DFT results

Within DFT (r2SCAN), Sn2Zr5Sb2 in Cmcm, no. 63 is found to have a net moment of 0.00 μB per atom.